Calculated properties

amorphous phase of InGaZnO<sub>4</sub> (270 K/ps quench), O atom (bonded to 1 In and 2 Ga; 1.79 Å from the defect) at interstitial H (charge +1; as a hydroxyl; nearest metals Ga at 2.4 Å, Ga at 2.6 Å, In at 2.7 Å, In at 2.8 Å and Ga at 2.9 Å); HSE06 on r2SCAN geometries (remark: such values missed their lab check; a learned potential made the glass); electric quadrupole coupling constant C_Q of the O-17 nucleus 5.03 MHz